Formula & Theory & Slope of the stacking-fault energy [mJ/m² per at.%] & Stacking-fault energy of the pure metal [mJ/m²] & Volume added per dissolved atom [Å³] \\
\hline
Ru with Mo in solid solution & r²SCAN & -4.945 & 702.062 & 1.902 \\